Calculated properties

r2SCAN run on monoclinic hafnium(IV) oxide (space group P2_1/c), tin substitutional on hafnium (SnHf), in the q = -2 charge state finished: interatomic distance r(Sn–O) to the 4th closest O atom = 2.44 Å, Sn–O stretching force constant for the 4th nearest O atom = 0.7 eV/Å², interatomic distance r(Sn–O) to the 5th closest O atom = 2.51 Å, Sn–O stretching force constant for the 5th nearest O atom = 0.2 eV/Å², interatomic distance r(Sn–O) to the 6th closest O atom = 2.55 Å, Sn–O stretching force constant for the 6th nearest O atom = 0.5 eV/Å²
r2SCAN run on rutile tin(IV) oxide (space group P4_2/mnm) finished: distance between Sn and its 6 nearest O neighbours = 2.07 Å, stretching force constant between tin and each of its 6 nearest oxygen atoms = 7.8 eV/Å²
r2SCAN run on cubic diindium trioxide, tin substitutional on indium (SnIn), In position of site symmetry S6, defect charge +1 finished: distance between Sn and its 6 nearest O neighbours = 2.09 Å, stretching force constant between tin and each of its 6 nearest oxygen atoms = 6.5 eV/Å²
HSE06 run on corundum (aluminum(III) oxide), tin substitutional on aluminum (SnAl), in the q = -1 charge state finished: distance between Sn and its 3 nearest O neighbours = 2.14 Å, stretching force constant between tin and each of its 3 nearest oxygen atoms = 7.4 eV/Å², 4th to 6th shortest Sn–O interatomic distance = 2.39 Å, bond-stretching force constant k between Sn and its 4th through 6th closest O atoms = 1.1 eV/Å²
HSE06 run on zinc monoxide (ZnO), tin substitutional on zinc (SnZn), in the q = +2 charge state finished: distance between Sn and its 3 nearest O neighbours = 1.96 Å, stretching force constant between tin and each of its 3 nearest oxygen atoms = 16.4 eV/Å², interatomic distance r(Sn–O) to the 4th closest O atom = 1.98 Å, Sn–O stretching force constant for the 4th nearest O atom = 15.2 eV/Å²